Compound  Case  Theory  Remark  Result
amorphous SiO2 with 4.1 OH per nm²  N atom (in a molecule with no bond to the surface; bonded to 2 C and Ta; one of 4 alike) of intact adsorbed Ta(NMe2)5, coverage 0.69 per nm²  r2SCAN+rVV10  one small patch, and a learned potential made the glass; the surface is metastable, as it has a lower form; at best metastable, as a reacted form is lower  length of the N–C bond 1.45 Å; length of the N–Ta bond 2.02 Å; z coordinate relative to the highest non-hydrogen atom of the slab without adsorbate 1.2 Å
0.25 ML O(hcp)/Ru(0001)-(2×2)  N atom (bonded to 2 C and Mo, and to Ru of the surface; one of 2 alike) of intact adsorbed Mo(NMe2)4, 0.99 nm⁻² coverage  r2SCAN+rVV10  partly dissociated, with a bond stretched by over 18%  length of the N–C bond 1.47 Å; length of the N–Mo bond 2.35 Å; N–Ru bond length to the surface 2.24 Å; z coordinate relative to the highest non-hydrogen atom of the slab without adsorbate 1.1 Å